Q: What does rev-vdW-DF2 give for the reaction Ni(iPr-amd)2* → Ni(CH3CH(CH3)NC(CH2)NCH(CH3)CH3)(iPr-amd)* + H* on Ni/Si-terminated NiSi(111) precovered with 3.9 Cl per nm² (1.54 nm² cell, iPr-amd: N,N'-diisopropylacetamidinate) (remark: the saddle has no imaginary mode on a rigid slab; the surface itself rearranges; the layer rearranges into a higher form than its reference, and a lower one may exist; the search may have missed a lower arrangement of the layer)?
A: The breaking C-H bond distance at the TS is 2.31 Å, the net charge on the adsorbate at the saddle point (Bader partitioning) is -2.00 e and the change in forward activation energy on including zero-point energy is -0.16 eV.

Task: estimate the ωB97M-V/SMD//B3LYP-D4 result for the third transition state in the aqueous oxidation of the Ga-As bond of Ga(OH)2(H2O)-AsH2 (a cluster model of GaAs) by HO2⁻ (3 further explicit waters, etchant at 1 mol/L, multistep oxidation; at this point: Ga-O forms).
Answer: Wiberg bond index (WBI) for the Ga-As bond to the departing group 0.64, IAO atomic charge at the Ga centre 1.10 e, leaving-arsenic IAO charge 0.83 e and Wiberg index of the developing Ga···O bond 0.14

Q: What does DFT (PBEsol) give for the band of the rock of CH3 bonded to O (mixed with the up-and-down vibration of H bonded to three Ru; 2 modes per cell) at the reacting site before the step OMe* + H* → MeOH (earlier: MeOH dissociates at a bond to H) on adsorbate-free Ru(0001) (1.0 nm² cell) (remark: not checked against measurements)?
A: The IR intensity per cell with the field normal to the surface is 0.0 km/mol.

Q: What does harmonic transition-state theory on r²SCAN+rVV10//rev-vdW-DF2 give for the reaction Ni(iPr-amd)2* → Ni(iPr-amd)* + iPr-amd* on Al/Ni-terminated NiAl(110) precovered with 3.0 C2H5 per nm² (1.64 nm² cell, iPr-amd: N,N'-diisopropylacetamidinate) (remark: the same calculation in rev-vdW-DF2 missed its lab check on clean surfaces' barriers; the surface itself rearranges; DFT didn't follow the whole path; may be too fast, as any rise to the separated fragments isn't counted)?
A: The lg(k_fwd/s⁻¹) at 200 °C is 4.8, the lg(k_fwd/s⁻¹) at 300 °C is 6.3 and the lg(k_fwd/s⁻¹) at 400 °C is 7.3.

Q: What does TASK on r²SCAN+rVV10 geometries give for 2H-stacked WSe2 (P63/mmc) in which antimony substitutes for 1% of the selenium atoms (impurity density 3.2×10²⁰ cm⁻³) (bulk layered crystal, periodic array of neutral dopants, at the undoped r2SCAN+rVV10 lattice, no spin-orbit coupling) (remark: not checked against measurements)?
A: The carrier group velocity at the Fermi surface divided by that of the pristine host band, corrected for the array's zone folding is 0.95, the spectral weight retained by the unfolded band at EF is 88 %, the proportion of the band's wavefunction weight on Sb sites at E = EF is 3.1 % and the wavefunction weight of the undoped band on the replaced atom at kF is 0.3 %.

Task: estimate the r²SCAN+rVV10 result for non-polar orthorhombic (Pbcn) HfO2 with La on 6.25% of the cation sites and compensating vacancies on 1.56% of the O sites (clamped to the polar phase's (001) plane at -3% biaxial strain, in its own lowest orientation, one quasi-random Hf30La2O63 cell).
Answer: mean qB(La) 2.15 e, mean qB(Hf) 2.72 e and mean qB(O) -1.36 e

Task: estimate the r²SCAN on HSE06 geometries result for antimony on the lanthanum site in A-lanthanum(III) oxide (charge -1, spin 1/2, about Cs symmetry, nucleus: O with 3 La at 2.28 to 2.33 Å, 3.02 Å from the atom with the most spin) (remark: this charge is never the stable one; the sign means little, as η is near 1).
Answer: ¹⁷O quadrupole coupling constant 1.04 MHz

Q: What does r²SCAN ΔSCF give for Al on Zr's site next to Al on Zr's site in monoclinic ZrO2 (space group P21/c) (charge -2, atom: Al with 5 O at 1.85 to 2.00 Å, part of the defect) (remark: such values missed their lab check, which had only other elements)?
A: The Al 2p XPS chemical shift vs. Al on the Zr site (q = -1) is -0.26 eV, the initial-state term of ΔEB(Al 2p) (reference: Al on the Zr site, defect charge -1) is -0.29 eV and the final-state component of the Al 2p CLS (vs. Al_Zr with q = -1) is 0.03 eV.

Task: estimate the r²SCAN ΔSCF result for sulfur on the nitrogen site neighboring magnesium on the boron site in cubic boron nitride (charge 0, atom: B with 3 N at 1.54 to 1.55 Å and 1 S at 1.78 Å, 1.8 Å from the defect) (remark: such values missed their lab check, which had only other elements).
Answer: EB(B 1s) − EB(B 1s, perfect crystal) -0.28 eV, B 1s BE shift due to initial-state effects, relative to the perfect lattice -0.07 eV and final-state term of the B 1s CLS (referenced to the defect-free bulk) -0.21 eV

Q: What does r2SCAN meta-GGA give for an O atom (bonded to 2 In and 1 Ga; 2.31 Å from the defect) at interstitial H (charge -1; as a hydroxyl; nearest metals Ga at 2.6 Å, Ga at 2.6 Å, In at 2.6 Å, Ga at 2.6 Å and In at 2.7 Å) in amorphous In-Ga-Zn-O (In:Ga:Zn = 3:2:1) (remark: not checked against measurements; a learned potential made the glass; it may ionize in a larger cell; metals trap two of the electrons, and in HSE06 such forms are almost never as stable as charge +1; without the cell's charged background, about 0.2 eV higher per unit of positive charge; with the core hole its sign may differ)?
A: The initial-state O 1s binding energy relative to the average for oxygen in the defect-free film is -0.30 eV and the initial-state O 1s core-level shift (CLS) from the same atom's binding energy in the pristine structure is -0.08 eV.

Task: estimate the DD-r²SCAN result for a sulfur-vacancy complex in carbon (space group Fd-3m) (in its lowest form at each charge).
Answer: P_min (q = -1, EF at VBM), lowest principal value of the elastic dipole tensor Pij (P > 0 for expansion) -17.4 eV, middle principal elastic dipole moment at charge -1, Fermi level at VBM (sign convention: positive expands the crystal) 21.0 eV and highest principal component of the elastic dipole tensor, P_max (charge state -1, Fermi level at the valence band maximum, positive for expansion of the host) 21.0 eV

Q: What does LAK ΔSCF on r²SCAN geometries give for a Zn atom (neighbours O at 1.91, 1.96 and 2.17 Å; H at 1.59 Å; nearest metal In at 2.96 Å; 1.59 Å from the defect) at two interstitial H from a split H2 (charge 0; as one H on metal and a hydroxyl; the metals nearest to either H are Zn at 1.6 Å, Ga at 2.4 Å, Zn at 2.5 Å, Ga at 2.6 Å and Zn at 2.7 Å) in a-InGaZnO4 (low density, 5.53 g/cc) (remark: not checked against measurements; a learned potential made the glass)?
A: The XPS chemical shift ΔEb of the Zn 2p level relative to its mean in the defect-free film is -0.36 eV.

Task: estimate the r2SCAN meta-GGA result for decohesion between adjacent (101) planes in hafnium dioxide (space group P21/c) (baddeleyite structure, axes a < b < c, β = 100°, cut between atomic planes 1.10 Å apart, with O outermost on both sides) (remark: on a k-mesh that may miss the band edges).
Answer: theoretical Eg (rigid opening δ = 0.15 Å) 4.60 eV, theoretical Eg (rigid opening δ = 0.3 Å) 4.54 eV, theoretical Eg (rigid opening δ = 0.45 Å) 4.50 eV, theoretical Eg (rigid opening δ = 0.51 Å) 4.48 eV, theoretical Eg (rigid opening δ = 0.6 Å) 4.46 eV and theoretical Eg (rigid opening δ = 0.8 Å) 4.39 eV

Task: estimate the rev-vdW-DF2 result for the elementary step CO2* → CO* + O* on the CO-precovered (3.0 per nm²) Si-terminated Mo3Si(110) surface (1.35 nm² cell) (remark: this method missed its lab check on clean surfaces' barriers).
Answer: forward activation barrier from the adsorbed reactant 0.49 eV, reverse barrier height, Eb,rev, from products at infinite separation on the surface 1.57 eV and transition-state energy relative to that on the clean surface, both referenced to the gas phase 0.02 eV

Task: estimate the ωB97M-V/C-PCM//B3LYP-D4 result for the aqueous cleavage of the Hf-O bond of Hf(OH)3-OHf(OH)3 (a cluster model of HfO2) by H3PO4 (6 further explicit waters, etchant at 1 mol/L, a path on which the metal first binds the new group) (remark: this method missed its lab check; no saddle was found, so a constrained structure stands in for it; includes the metal's uptake of water; the metal may hold too few waters; forms with a further bridge, which can be much lower, were left out).
Answer: Gibbs free energy change ΔG on going from the separated reactants to the second TS (Hf–O scission) at 25 °C -150.2 kJ mol⁻¹

Task: estimate the HSE06 hybrid DFT result for fluorine on the oxygen site neighboring calcium on the aluminum site in sapphire (aluminium oxide) (in its lowest form at each charge) (remark: not checked against measurements).
Answer: P_min (q = -2, EF at VBM), lowest principal value of the elastic dipole tensor Pij (P > 0 for expansion) 10.0 eV, middle principal elastic dipole moment at charge -2, Fermi level at VBM (sign convention: positive expands the crystal) 37.5 eV and highest principal component of the elastic dipole tensor, P_max (charge state -2, Fermi level at the valence band maximum, positive for expansion of the host) 41.9 eV

Task: estimate the PBEsol ΔSCF on r²SCAN+rVV10 geometries result for an N atom (bonded to 2 C and Zr; accepting an H bond from O; one of 4 alike) of intact adsorbed Zr(NMe2)4 on 4H-SiC(0001):OH (all top Si atoms singly terminated) (coverage 1.02 per nm²) (remark: its lab check passed, but had no case like this; an idealized termination; at best metastable, as a reacted form is lower).
Answer: N 1s binding energy (referenced to the vacuum level of the adsorbate-free surface, calibrated to one measured line) 402.80 eV

Task: estimate the rev-vdW-DF2 result for the step in which adsorbed CH2CH(CH)O and adsorbed O react to give adsorbed CHCH(CH)O and adsorbed OH on Rh(100) (remark: this method missed its lab check).
Answer: reaction barrier referenced to the separately adsorbed reactants 1.15 eV

Task: estimate the r2SCAN meta-GGA result for a hydrogen interstitial defect neighboring phosphorus on the silicon site in zirconium orthosilicate (space group I41/amd) (in its lowest form at each charge) (remark: not checked against measurements).
Answer: relaxation volume in charge state -2 with the Fermi level at the valence band maximum 8.3 Å³, relaxation volume in charge state -2 with the Fermi level at the conduction band minimum -0.5 Å³, biaxial strain coefficient of the formation energy ((001) plane, tensile strain positive) in charge state -2, Fermi energy at the valence-band maximum -21 meV/%, lowest slope of formation energy vs. tensile strain among defect orientations, uniaxial stress along [100], charge -2, Fermi level at the valence band maximum -22 meV/% and max ∂E_form/∂ε for [100] uniaxial stress, tension positive, maximum taken over orientations, charge state q = -2, εF = VBM 2 meV/%

Q: What does RPBE on r²SCAN geometries give for manganese on the silicon site in iridium monosilicide (space group Pnma) (rich limits set by the pure elements or spontaneous vacancies, ignoring other compounds) (remark: not checked against measurements)?
A: The solution energy of Mn under Ir-rich conditions, relative to bulk Mn is 0.69 eV and the solution energy of Mn under Si-rich conditions, relative to bulk Mn is 2.02 eV.

Q: What does r2SCAN meta-GGA give for hafnium on the silicon site in pentatitanium trisilicide (space group P63/mcm)?
A: The Hf site moment, m(Hf) is 0.03 Bohr magnetons, the defect relaxation volume is 10.7 Å³, the d_min(Hf-Ti) is 2.67 Å and the d_min(Hf-Si) is 2.85 Å.

Q: What does a collision-limit estimate on r²SCAN-D4//PBE0-D3(BJ) with Lindemann falloff give for the gas-phase reaction CH2CCHNCH2 → CH2NCHCCH + H (remark: not checked against measurements)?
A: The log10(k_max / s⁻¹) at 300 °C in 100 Pa N2, with k_max an upper bound on the rate constant is -13.5.

Q: What does RPBE give for Cl diffusion along the coherent interface of Ir(111) with Ru(0001) (matched at 1:1 surface cells, rotated by 0°, Ru strained by 0.5% and 0.5%) (remark: the same calculation in r2SCAN missed its lab check; an idealized interface; the defect probably lies lower away from the interface)?
A: The segregation energy relative to the most stable site in bulk Ir (negative = favourable) is -0.55 eV.

Task: estimate the one-shot HSE06 on r²SCAN+rVV10 orbitals and geometries result for an unsupported (111) nanosheet comprising 5 cationic layers of orthorhombic Pbcn-Hf0.5Zr0.5O2 (indexed on a 4.9 × 5.7 × 5.2 Å cell, Hf and Zr in alternate planes, with 2 × (O replaced by NH) on each face per 48 Å² cell) (remark: not checked against measurements).
Answer: relative energy of the parent bulk polymorph, referenced to bulk monoclinic P21/c 82.2 meV per cation

Q: What does r2SCAN meta-GGA give for a perfect crystal of L12 Al3Sc (pulled normal to (111) at 0 K with the lateral lattice held and no shear, in its smallest cell, which allows no slip, tension positive)?
A: The stress along the loading direction at 18% strain is 16.2 GPa, the stress along the loading direction at 21% strain is 16.4 GPa, the stress along the loading direction at 21.75% strain is 16.4 GPa, the stress along the loading direction at 22.5% strain is 16.3 GPa, the stress along the loading direction at 24% strain is 16.1 GPa and the stress along the loading direction at 27% strain is 15.6 GPa.

Q: What does r²SCAN ΔSCF give for an O atom (bonded to 4 Hf at 2.15 to 2.33 Å; 2.4 Å from the defect's centre; 4.1 Å into the monoclinic HfO2(010) from the electrode's outer plane) at H on O's site (1.8 Å into the monoclinic HfO2(010) from the electrode's outer plane) in a stack of sandwich of m-phase HfO2(010) between molybdenum (110) slabs (oxygen content raised by 5.6 atoms per nm²) (remark: atoms' shifts narrowly missed their lab check; one small model of the interface; the oxide's binding energies are probably too high)?
A: The O 1s BE (vs. EF, calibrated to one measured line) is 531.36 eV.

Q: What does r2SCAN meta-GGA give for an O atom (bonded to 2 In and 2 Zn; 3.09 Å from the defect) at interstitial H (charge -1; as H on metal; nearest metals In at 2.0 Å, In at 2.1 Å, In at 2.8 Å, In at 3.0 Å and Zn at 3.0 Å) in amorphous InZnO_x (In/Zn = 2/1) (remark: not checked against measurements; a learned potential made the glass; usually not the lowest form at this charge; includes a lasting rearrangement of the glass; without the cell's charged background, about 0.2 eV higher per unit of positive charge; with the core hole its sign may differ)?
A: The initial-state O 1s binding energy relative to the average for oxygen in the defect-free film is 0.29 eV and the initial-state O 1s core-level shift (CLS) from the same atom's binding energy in the pristine structure is 0.14 eV.

Task: estimate the rev-vdW-DF2 result for the surface reaction NH3_ads → NH2_ads + H_ads on Mo(110) with 3.6 × 10¹⁴ cm⁻² of preadsorbed PF3 (1.12 nm² cell) (remark: this method missed its lab check on clean surfaces' barriers).
Answer: forward activation barrier from the adsorbed reactant 0.86 eV, reverse barrier height, Eb,rev, from products at infinite separation on the surface 1.50 eV and transition-state energy relative to that on the clean surface, both referenced to the gas phase -0.25 eV

Task: estimate the r2SCAN meta-GGA result for an O atom (bonded to 1 Ga and 3 Zn; 3.19 Å from the defect) at an O vacancy (charge +2; the missing O was bonded to 1 Ga and 3 Zn; nearest metals Ga at 2.1 Å, Zn at 2.7 Å, Zn at 2.8 Å, Zn at 2.9 Å and Ga at 3.2 Å) in amorphous GaZnO_x (Ga/Zn = 1/1) (remark: such values missed their lab check; a learned potential made the glass; includes a lasting rearrangement of the glass).
Answer: oxygen-17 quadrupolar coupling C_Q 2.16 MHz and quadrupole asymmetry parameter η 0.73

Task: estimate the LAK on r²SCAN geometries result for an In atom (bonded to 6 O; 2.54 Å from the defect) at interstitial H (charge -1; as a hydroxyl; nearest metals Zn at 2.4 Å, In at 2.4 Å, Zn at 2.4 Å, In at 2.5 Å and Zn at 2.9 Å) in amorphous In-Ga-Zn-O (In:Ga:Zn = 5:1:6) (remark: such values missed their lab check, which had only other elements; a learned potential made the glass; the structure isn't a minimum in HSE06; it may ionize in a larger cell; metals trap two of the electrons, and in HSE06 such forms are almost never as stable as charge +1).
Answer: QCC C_Q for In-115 191 MHz

Task: estimate the ωB97M-V/SMD//B3LYP-D4 result for cleavage of the Si–Sb bond between SiF3 and SbH2 by HF2⁻ (aq), cluster model of antimony-doped Si (3 further explicit waters, etchant at 1 mol/L, associative path) (remark: this method missed its lab check; the change with temperature is unreliable).
Answer: free energy of activation ΔG_act (80 °C, max. rise from reactants or any prior minimum) 34.9 kJ mol⁻¹ and log₁₀(k_TST/s⁻¹) per bond (80 °C, [etchant] = 1 M) 7.7

Q: What does r²SCAN+rVV10 give for w-AlN with 25% of the cation sites occupied by Mg and 25% by Hf (dopants in fully substituted c-axis columns) (stress-free, Al24Mg12Hf12N48 cell, uniform polarization reversal through the layered hexagonal structure) (remark: this method missed its lab check; real films switch at far lower fields)?
A: The intrinsic switching field from the maximum slope of the energy path, forward is 9.3 MV/cm and the ideal coercive field from the steepest point of the switching energy profile, backward is 9.5 MV/cm.